Calculated properties

amorphous multicomponent oxide with In, Ga and Zn cations in a mole ratio of 2:3:1, In atom (bonded to 6 O; 2.67 Å from the defect) at an O vacancy holding two H (charge +2; as one H on metal and a hydroxyl; the missing O was bonded to 1 In, 2 Ga and 1 Zn; nearest metals Ga at 1.8 Å, Ga at 2.3 Å, In at 2.4 Å, Zn at 2.8 Å and Ga at 3.4 Å) by r2SCAN (remark: such values missed their lab check, which had only other elements; a learned potential made the glass) -> QCC C_Q for In-115 243 MHz, η$_{Q}$ 0.18
In-Ga-O in the amorphous phase (In:Ga at. ratio 1:2), In atom (bonded to 5 O; to 6 O without the defect; 1.99 Å from the defect) at an O vacancy (charge 0; the missing O was bonded to 3 In and 1 Ga; nearest metals Ga at 1.8 Å, In at 2.0 Å, In at 2.0 Å, In at 2.8 Å and In at 3.6 Å) by HSE06 on r2SCAN geometries (remark: such values missed their lab check, which had only other elements; a learned potential made the glass) -> QCC C_Q for In-115 299 MHz
In-Zn-O in the amorphous phase (In:Zn at. ratio 1:1), In atom (bonded to 6 O; 3.65 Å from the defect) at an O vacancy (charge 0; the missing O was bonded to 2 In and 2 Zn; nearest metals Zn at 1.7 Å, In at 1.8 Å, In at 2.1 Å, Zn at 2.3 Å and Zn at 3.0 Å) by LAK on r2SCAN geometries (remark: such values missed their lab check, which had only other elements; a learned potential made the glass) -> QCC C_Q for In-115 163 MHz
amorphous In-Ga-Zn oxide (In:Ga:Zn = 3:1:1), In atom (with a share of the trapped electrons; neighbours O at 2.07, 2.27, 2.30 and 2.46 Å; nearest metal Zn at 2.55 Å; 1.92 Å from the defect) at an O vacancy holding one H (charge -1; as H on metal; the missing O was bonded to 2 In and 2 Zn; nearest metals Zn at 1.7 Å, In at 1.9 Å, Zn at 2.2 Å, In at 2.4 Å and Zn at 3.3 Å) by r2SCAN (remark: such values missed their lab check, which had only other elements; a learned potential made the glass; it may ionize in a larger cell; metals trap two of the electrons, and in HSE06 such forms are almost never as stable as charge +1) -> QCC C_Q for In-115 -458 MHz, η$_{Q}$ 0.45
amorphous In-Ga-Zn oxide (In:Ga:Zn = 3:2:1), In atom (bonded to 5 O; 3.53 Å from the defect) at an O vacancy (charge +2; the missing O was bonded to 1 In and 2 Ga; nearest metals Ga at 1.7 Å, In at 2.4 Å, Ga at 2.9 Å, Ga at 3.0 Å and In at 3.4 Å) by HSE06 on r2SCAN geometries (remark: such values missed their lab check, which had only other elements; a learned potential made the glass; includes a lasting rearrangement of the glass) -> QCC C_Q for In-115 -338 MHz
amorphous multicomponent oxide with In, Ga and Zn cations in a mole ratio of 2:1:3, In atom (bonded to 6 O at 2.10 to 2.53 Å), defect-free, melt-quenched sample 7 by LAK on r2SCAN geometries (remark: such values missed their lab check, which had only other elements; a learned potential made the glass) -> QCC C_Q for In-115 164 MHz
In-Ga-O in the amorphous phase (In:Ga at. ratio 1:5), In atom (bonded to 5 O at 2.08 to 2.16 Å), defect-free, melt-quenched sample 6 by LAK on r2SCAN geometries (remark: such values missed their lab check, which had only other elements; a learned potential made the glass) -> QCC C_Q for In-115 290 MHz
In-Zn-O in the amorphous phase (In:Zn at. ratio 5:1), In atom (bonded to 6 O at 2.11 to 2.40 Å), defect-free, melt-quenched sample 5 by r2SCAN with semicore states (remark: such values missed their lab check, which had only other elements; a learned potential made the glass) -> QCC C_Q for In-115 236 MHz